Calculations on one F atom replacing one O atom in amorphous In-Zn oxide (In:Zn atomic ratio 2:1) (O site, d(In–O) = 2.05, 2.11, 2.13 Å in the defect-free cell, EF = E_CBM, chemical potentials from ½F₂ and ½O₂) with r2SCAN meta-GGA (remark: a learned potential made the glass; not checked against measurements; one site in one model) yield a formation energy (charge +1) of -1.49 eV. Calculations on Ir(111) with adsorbed Ir(CO)₃ with RPBE//rev-vdW-DF2 (remark: the same calculation in rev-vdW-DF2 missed its lab check) yield a formation energy (against Ir(s), CH4(g), H2O(g) and H2(g)) of 4.57 eV. Calculations on Ni(111) with adsorbed Ni(CH₂CHCH₂) with RPBE//rev-vdW-DF2 (remark: the same calculation in rev-vdW-DF2 missed its lab check) yield a formation energy (against Ni(s), CH4(g) and H2(g)) of 3.77 eV. With DD-PBE0, we obtain for one N atom replacing one O atom in amorphous In-Zn oxide (In:Zn atomic ratio 1:2) (for EF at the conduction band minimum and ½N₂ and ½O₂ reservoirs, at the oxygen site formerly bound to zinc at 2.02 and 2.04 Å and indium at 2.09 and 2.16 Å) (remark: a learned potential made the glass; not checked against measurements, and a related check on crystals missed; one site in one model) a formation energy (charge +1) of 5.52 eV and a formation energy (charge -1) of 4.06 eV.